We ran rev-vdW-DF2 on the reaction AlH(N(CH3)2)2* → AlH(N(CH3)2)* + N(CH3)2* on Al-terminated Al3Ta(110) and found that its dTS(Al-N), breaking bond is 2.74 Å, its absolute value of the transition-state imaginary frequency, frozen slab is 184 cm⁻¹, its net Bader charge on the adsorbate in the activated complex is -1.09 e and its zero-point energy correction to the forward activation energy is -0.04 eV. When the reaction AlH(N(CH3)2)2* → AlH(N(CH3)2)* + N(CH3)2* on Al-terminated θ-CuAl2(001) is calculated with rev-vdW-DF2, the dTS(Al-N), breaking bond is 3.51 Å, the absolute value of the transition-state imaginary frequency, frozen slab is 59 cm⁻¹, the net Bader charge on the adsorbate in the activated complex is -0.68 e and the zero-point energy correction to the forward activation energy is -0.07 eV. When the cleavage of the N,N'-dimethylacetamidinate ligand from AlH2(Me-amd) adsorbed on Rh(111) (both fragments remaining adsorbed) (Me-amd: N,N'-dimethylacetamidinate) is calculated with rev-vdW-DF2, the dTS(Al-N), breaking bond is 2.69 Å, the absolute value of the transition-state imaginary frequency, frozen slab is 133 cm⁻¹, the net Bader charge on the adsorbate in the activated complex is 0.72 e and the zero-point energy correction to the forward activation energy is 0.02 eV. When the reaction AlH(N(CH3)3)* → AlH* + N(CH3)3* on Al-terminated γ-TiAl(110) is calculated with rev-vdW-DF2, the dTS(Al-N), breaking bond is 2.86 Å, the absolute value of the transition-state imaginary frequency, frozen slab is 29 cm⁻¹, the net Bader charge on the adsorbate in the activated complex is -0.11 e and the zero-point energy correction to the forward activation energy is -0.05 eV. When the conversion of (acac)Al(N(CH3)2)2* to (acac)Al(N(CH3)2)* plus N(CH3)2* on NiAl(110) terminated by both Al and Ni atoms (acac: acetylacetonate) is calculated with rev-vdW-DF2, the dTS(Al-N), breaking bond is 3.50 Å, the absolute value of the transition-state imaginary frequency, frozen slab is 19 cm⁻¹, the net Bader charge on the adsorbate in the activated complex is -0.27 e and the zero-point energy correction to the forward activation energy is -0.04 eV. When amidinate ligand loss Al(Me-amd)(C2H5)* → Al(C2H5)* + Me-amd* on mixed Al/Ir-terminated IrAl(110) (Me-amd: N,N'-dimethylacetamidinate) is calculated with rev-vdW-DF2 (remark: the saddle has no imaginary mode on a rigid slab), the dTS(Al-N), breaking bond is 3.06 Å, the net Bader charge on the adsorbate in the activated complex is 0.61 e and the zero-point energy correction to the forward activation energy is -0.02 eV. When the elementary step *AlH(N(CH3)2) → *AlH + *N(CH3)2 on the Al termination of Al3Ti(110) is calculated with rev-vdW-DF2, the dTS(Al-N), breaking bond is 3.02 Å, the absolute value of the transition-state imaginary frequency, frozen slab is 132 cm⁻¹, the net Bader charge on the adsorbate in the activated complex is -0.87 e and the zero-point energy correction to the forward activation energy is -0.05 eV. We ran rev-vdW-DF2 on the reaction AlH(N(CH3)3)* → AlH* + N(CH3)3* on Ir(111) (remark: the barrier may be far too high, as the path may not begin at the reactant's lowest pose) and found that its dTS(Al-N), breaking bond is 3.51 Å, its absolute value of the transition-state imaginary frequency, frozen slab is 50 cm⁻¹, its net Bader charge on the adsorbate in the activated complex is 1.37 e and its zero-point energy correction to the forward activation energy is -0.09 eV. We ran rev-vdW-DF2 on Al(N(CH3)2)2Cl* → Al(N(CH3)2)Cl* + N(CH3)2* on the Al-terminated RuAl(100) surface and found that its dTS(Al-N), breaking bond is 3.16 Å, its absolute value of the transition-state imaginary frequency, frozen slab is 151 cm⁻¹, its net Bader charge on the adsorbate in the activated complex is -0.59 e and its zero-point energy correction to the forward activation energy is -0.07 eV. When the elementary step Al(N(CH3)2)F2* ⟶ AlF2* + N(CH3)2* on Al/Rh-terminated RhAl(110) is calculated with rev-vdW-DF2, the dTS(Al-N), breaking bond is 2.86 Å, the absolute value of the transition-state imaginary frequency, frozen slab is 173 cm⁻¹, the net Bader charge on the adsorbate in the activated complex is -0.32 e and the zero-point energy correction to the forward activation energy is -0.05 eV. When the reaction Al(CH3CH(CH2)CH3)2(iPr-amd)* → Al(CH3CH(CH2)CH3)2* + iPr-amd* on Al/Co-terminated CoAl(110) (iPr-amd: N,N'-diisopropylacetamidinate) is calculated with rev-vdW-DF2, the dTS(Al-N), breaking bond is 2.48 Å, the absolute value of the transition-state imaginary frequency, frozen slab is 72 cm⁻¹, the net Bader charge on the adsorbate in the activated complex is -0.29 e and the zero-point energy correction to the forward activation energy is 0.04 eV. We ran rev-vdW-DF2 on the reaction Al(Me-amd)* → Al* + Me-amd* on Ru(10-11) (Me-amd: N,N'-dimethylacetamidinate) and found that its dTS(Al-N), breaking bond is 2.71 Å, its absolute value of the transition-state imaginary frequency, frozen slab is 70 cm⁻¹, its net Bader charge on the adsorbate in the activated complex is 0.76 e and its zero-point energy correction to the forward activation energy is -0.01 eV. We ran rev-vdW-DF2 on the formation of Al(N(CH3)2)2* and Me-amd* from Al(N(CH3)2)2(Me-amd)* on an Al3Sc(111) slab terminated by aluminum and scandium (Me-amd: N,N'-dimethylacetamidinate) and found that its dTS(Al-N), breaking bond is 2.41 Å, its absolute value of the transition-state imaginary frequency, frozen slab is 69 cm⁻¹ and its zero-point energy correction to the forward activation energy is -0.04 eV. We ran rev-vdW-DF2 on the reaction Al(Me-amd)* → Al* + Me-amd* on Ni(111) (Me-amd: N,N'-dimethylacetamidinate) (remark: DFT didn't follow the whole path) and found that its dTS(Al-N), breaking bond is 2.83 Å, its absolute value of the transition-state imaginary frequency, frozen slab is 35 cm⁻¹, its net Bader charge on the adsorbate in the activated complex is 0.52 e and its zero-point energy correction to the forward activation energy is -0.01 eV. When N(CH3)2 loss from AlH(N(CH3)2)* to give AlH* + N(CH3)2* on molybdenum (110) is calculated with rev-vdW-DF2 (remark: the barrier may be far too high, as the path may not begin at the reactant's lowest pose), the dTS(Al-N), breaking bond is 2.17 Å, the absolute value of the transition-state imaginary frequency, frozen slab is 113 cm⁻¹, the net Bader charge on the adsorbate in the activated complex is -0.08 e and the zero-point energy correction to the forward activation energy is -0.02 eV.